Computed values

formula & case & functional & remark & result \\
\hline
a-In–Ga–Zn–O with cation ratio In:Ga:Zn = 2:1:1 & O atom (bonded to 1 In and 2 Ga; 2.75 Å from the defect) at interstitial H (charge +1; as a hydroxyl; nearest metals Zn at 2.3 Å, Zn at 2.3 Å, In at 2.6 Å, Ga at 2.8 Å and In at 3.0 Å) & DFT (r2SCAN) & such values missed their lab check; a learned potential made the glass & ¹⁷O quadrupolar coupling constant C_Q 3.90 MHz; electric field gradient asymmetry parameter 0.58 \\
a-InZnO (In:Zn = 1:1) & O atom (bonded to 2 In and 1 Zn; to 3 In and 1 Zn without the defect; 2.09 Å from the defect) at an O vacancy (charge +2; the missing O was bonded to 3 In and 1 Zn; nearest metals In at 2.1 Å, Zn at 2.5 Å, In at 2.6 Å, In at 2.6 Å and In at 3.5 Å) & LAK on r2SCAN geometries & such values missed their lab check; a learned potential made the glass; includes a lasting rearrangement of the glass & ¹⁷O quadrupolar coupling constant C_Q 4.21 MHz \\
amorphous In-Ga-Zn oxide (In:Ga:Zn = 1:3:2) & O atom (bonded to 2 In, 1 Ga and 1 Zn at 1.85 to 2.41 Å), defect-free, quenched sample 5 & DFT (r2SCAN) & such values missed their lab check; a learned potential made the glass & ¹⁷O quadrupolar coupling constant C_Q 2.63 MHz; electric field gradient asymmetry parameter 0.49 \\
low-density a-InGaZnO4 (ρ = 5.53 g/cm³) & O atom (bonded to 1 In and 3 Zn; 3.48 Å from the defect) at an O vacancy holding two H (charge +2; as one H on metal and a hydroxyl; the missing O was bonded to 1 Ga and 2 Zn; nearest metals Ga at 2.1 Å, Zn at 2.2 Å, Zn at 2.5 Å, Zn at 3.3 Å and Ga at 3.9 Å) & LAK on r2SCAN geometries & such values missed their lab check; a learned potential made the glass & ¹⁷O quadrupolar coupling constant C_Q 1.52 MHz \\
amorphous form of In2O3 & O atom (bonded to 4 In; 3.51 Å from the defect) at interstitial H (charge -1; as H on metal; nearest metals In at 1.8 Å, In at 2.2 Å, In at 2.8 Å, In at 3.4 Å and In at 3.5 Å) & LAK on r2SCAN geometries & such values missed their lab check; a learned potential made the glass; usually not the lowest form at this charge & ¹⁷O quadrupolar coupling constant C_Q 3.12 MHz \\
a-InZnO (In:Zn = 2:1) & O atom (of a hydroxyl; neighbours Zn at 2.00 Å (which has 4 O), In at 2.18 Å (6 O), In at 2.26 Å (6 O); H at 1.011 Å; 1.01 Å from the defect) at interstitial H (charge +1; as a hydroxyl; nearest metals Zn at 2.3 Å, In at 2.6 Å, In at 2.7 Å, In at 2.8 Å and In at 2.8 Å) & HSE06 on r2SCAN geometries & such values missed their lab check; a learned potential made the glass & ¹⁷O quadrupolar coupling constant C_Q -3.54 MHz; electric field gradient asymmetry parameter 0.66 \\
a-In–Ga–Zn–O with cation ratio In:Ga:Zn = 10:1:1 & O atom (bonded to 3 In and 1 Ga; 2.89 Å from the defect) at interstitial H (charge +1; as a hydroxyl; nearest metals In at 2.6 Å, In at 2.7 Å, In at 2.8 Å, Ga at 3.0 Å and In at 3.2 Å) & HSE06 on r2SCAN geometries & such values missed their lab check; a learned potential made the glass & ¹⁷O quadrupolar coupling constant C_Q -2.47 MHz \\
a-In–Ga–Zn–O with cation ratio In:Ga:Zn = 1:1:2 & O atom (bonded to 4 Zn at 1.93 to 2.11 Å), defect-free, melt-quenched sample 1 & LAK on r2SCAN geometries & such values missed their lab check; a learned potential made the glass & ¹⁷O quadrupolar coupling constant C_Q 2.04 MHz \\
a-InZnO (In:Zn = 1:3) & O atom (bonded to 4 Zn; 3.58 Å from the defect) at an O vacancy (charge 0; the missing O was bonded to 1 In and 3 Zn; nearest metals Zn at 1.7 Å, In at 1.9 Å, Zn at 2.1 Å, Zn at 2.4 Å and Zn at 3.2 Å) & LAK on r2SCAN geometries & such values missed their lab check; a learned potential made the glass; it may ionize in a larger cell & ¹⁷O quadrupolar coupling constant C_Q 3.58 MHz \\
amorphous Ga-Zn oxide (Ga:Zn = 1:1) & O atom (bonded to 1 Ga and 3 Zn at 1.87 to 2.08 Å), defect-free, quenched sample 1 & r2SCAN with semicore states & such values missed their lab check; a learned potential made the glass & ¹⁷O quadrupolar coupling constant C_Q 3.03 MHz \\
a-In–Ga–Zn–O with cation ratio In:Ga:Zn = 4:2:3 & O atom (bonded to 1 In, 2 Ga and 1 Zn; 2.94 Å from the defect) at interstitial H (charge -1; as H on metal; nearest metals In at 1.9 Å, In at 1.9 Å, Zn at 3.5 Å, Zn at 3.5 Å and In at 3.6 Å) & LAK on r2SCAN geometries & such values missed their lab check; a learned potential made the glass; usually not the lowest form at this charge; includes a lasting rearrangement of the glass & ¹⁷O quadrupolar coupling constant C_Q -1.58 MHz \\
a-In–Ga–Zn–O with cation ratio In:Ga:Zn = 3:1:1 & O atom (bonded to 3 In and 1 Zn; 3.58 Å from the defect) at an O vacancy holding one H (charge -1; as H on metal; the missing O was bonded to 2 In and 2 Zn; nearest metals Ga at 1.6 Å, In at 1.6 Å, Zn at 2.1 Å, Ga at 3.2 Å and Zn at 3.4 Å) & HSE06 on r2SCAN geometries & such values missed their lab check; a learned potential made the glass; it may ionize in a larger cell; metals trap two of the electrons, and in HSE06 such forms are almost never as stable as charge +1 & ¹⁷O quadrupolar coupling constant C_Q 2.18 MHz \\
a-In–Ga–Zn–O with cation ratio In:Ga:Zn = 2:2:1 & O atom (bonded to 3 Ga at 1.87 to 1.93 Å), defect-free, melt-quenched sample 8 & LAK on r2SCAN geometries & such values missed their lab check; a learned potential made the glass & ¹⁷O quadrupolar coupling constant C_Q 5.56 MHz \\
a-In–Ga–Zn–O with cation ratio In:Ga:Zn = 4:1:1 & O atom (bonded to 2 In and 2 Zn at 1.94 to 2.19 Å), defect-free, melt-quenched sample 2 & HSE06 on r2SCAN geometries & such values missed their lab check; a learned potential made the glass & ¹⁷O quadrupolar coupling constant C_Q -3.40 MHz \\
a-InGaO (In:Ga = 1:1) & O atom (neighbours Ga at 1.81 Å (which has 4 O), Ga at 1.83 Å (4 O), In at 2.19 Å (6 O); 1.63 Å from the defect) at an O vacancy (charge +2; the missing O was bonded to 1 In and 3 Ga; nearest metals In at 2.0 Å, Ga at 2.3 Å, Ga at 2.5 Å, Ga at 2.6 Å and Ga at 2.9 Å) & HSE06 on r2SCAN geometries & such values missed their lab check; a learned potential made the glass & ¹⁷O quadrupolar coupling constant C_Q 4.47 MHz; electric field gradient asymmetry parameter 0.78 \\
a-InZnO (In:Zn = 5:1) & O atom (bonded to 4 In; 3.37 Å from the defect) at an O vacancy holding two H (charge +2; as one H on metal and a hydroxyl; the missing O was bonded to 3 In; nearest metals In at 2.1 Å, In at 2.1 Å, In at 2.3 Å, In at 3.4 Å and In at 3.6 Å) & DFT (r2SCAN) & such values missed their lab check; a learned potential made the glass; includes a lasting rearrangement of the glass & ¹⁷O quadrupolar coupling constant C_Q -2.94 MHz; electric field gradient asymmetry parameter 0.38 \\
a-In–Ga–Zn–O with cation ratio In:Ga:Zn = 3:2:1 & O atom (bonded to 3 In and 1 Zn; 3.81 Å from the defect) at an O vacancy (charge 0; the missing O was bonded to 2 In and 2 Ga; nearest metals In at 2.1 Å, In at 2.1 Å, Ga at 2.1 Å, Ga at 2.4 Å and In at 3.5 Å) & LAK on r2SCAN geometries & such values missed their lab check; a learned potential made the glass & ¹⁷O quadrupolar coupling constant C_Q 3.54 MHz \\
amorphous form of Ga2O3 & O atom (bonded to 3 Ga at 1.87 to 1.91 Å), defect-free, melt-quenched sample 3 & DFT (r2SCAN) & such values missed their lab check; a learned potential made the glass & ¹⁷O quadrupolar coupling constant C_Q 5.88 MHz; electric field gradient asymmetry parameter 0.29 \\
amorphous In-Ga-Zn oxide (In:Ga:Zn = 3:1:2) & O atom (bonded to 3 In and 1 Ga; 2.81 Å from the defect) at interstitial H (charge -1; as H on metal; nearest metals Zn at 1.6 Å, Zn at 1.7 Å, Ga at 3.1 Å, In at 3.3 Å and In at 3.3 Å) & HSE06 on r2SCAN geometries & such values missed their lab check; a learned potential made the glass; usually not the lowest form at this charge & ¹⁷O quadrupolar coupling constant C_Q 3.94 MHz \\
a-In–Ga–Zn–O with cation ratio In:Ga:Zn = 1:3:6 & O atom (neighbours Zn at 1.88 Å (which has 4 O), Zn at 1.94 Å (3 O), In at 2.11 Å (5 O), Zn at 2.41 Å (5 O); 3.21 Å from the defect) at an O vacancy (charge 0; the missing O was bonded to 1 Ga and 3 Zn; nearest metals Zn at 1.5 Å, Zn at 1.6 Å, Zn at 1.9 Å, Ga at 2.6 Å and Zn at 3.1 Å) & DFT (r2SCAN) & such values missed their lab check; a learned potential made the glass; includes a lasting rearrangement of the glass & ¹⁷O quadrupolar coupling constant C_Q 4.21 MHz; electric field gradient asymmetry parameter 0.48 \\
a-GaZnO (Ga:Zn = 1:5) & O atom (bonded to 3 Zn; to 4 Zn without the defect; 1.71 Å from the defect) at interstitial H (charge +1; as a hydroxyl; nearest metals Zn at 2.4 Å, Zn at 2.4 Å, Zn at 2.6 Å, Zn at 2.8 Å and Zn at 2.8 Å) & DFT (r2SCAN) & such values missed their lab check; a learned potential made the glass; includes a lasting rearrangement of the glass & ¹⁷O quadrupolar coupling constant C_Q 4.11 MHz; electric field gradient asymmetry parameter 0.58 \\
amorphous In-Ga-Zn oxide (In:Ga:Zn = 1:2:1) & O atom (bonded to 2 Ga and 1 Zn; 2.93 Å from the defect) at an O vacancy (charge +2; the missing O was bonded to 1 In, 2 Ga and 1 Zn; nearest metals Ga at 2.4 Å, Zn at 2.5 Å, In at 2.5 Å, Ga at 2.8 Å and Ga at 3.6 Å) & HSE06 on r2SCAN geometries & such values missed their lab check; a learned potential made the glass & ¹⁷O quadrupolar coupling constant C_Q 4.72 MHz \\
a-GaZnO (Ga:Zn = 2:1) & O atom (bonded to 2 Ga and 1 Zn at 1.83 to 2.07 Å), defect-free, melt-quenched sample 1 & LAK on r2SCAN geometries & such values missed their lab check; a learned potential made the glass & ¹⁷O quadrupolar coupling constant C_Q 4.02 MHz \\